formula & space group & case & theory & mean outward shift of the defect site's first shell of neighbours [Å] & largest shift of a host atom [Å] \\
\hline
Ba2 Ga1 Pd4 Sb3 & P4̄m2 & neutral Ga-on-Sb antisite (4-fold site), 30-site supercell & r2SCAN & -0.110 & 0.111 \\
Sb4 Se1 Te2 & C2/m & neutral missing Te atom (site 1 of 2), 42-site supercell & r²SCAN+D3(BJ) & -0.162 & 0.299 \\
Ge1 Hf2 O8 Ti1 & P2 & neutral Ge-on-Hf antisite (site 2 of 2), 36-site supercell & HSE06 & -0.130 & 0.216 \\
Cd1 Mg1 Te2 & C2/m & neutral Cd-on-Te antisite (next to 2 Cd and 4 Mg), 48-site supercell & r2SCAN & 0.262 & 0.307 \\
Au2 Ba5 Rh1 & Pbam & neutral missing Rh atom, 32-site supercell & r2SCAN & 0.116 & 0.134 \\
half-Heusler NbIrGe & F4̄3m & neutral Ir-on-Ge antisite, 48-site supercell & r2SCAN & 0.066 & 0.066 \\
Se1 Sr6 Te5 & C2/m & neutral Se-on-Te antisite (site 3 of 3), 36-site supercell & r2SCAN & -0.095 & 0.102 \\
Ca1 In2 La1 Rh4 & P6̄m2 & neutral missing Ca atom, 32-site supercell & r2SCAN & -0.097 & 0.381 \\